DFT results

Within r2SCAN meta-GGA, tetragonal BaRuPF (P4/nmm) is found to have a volume of 20 Å³ per atom.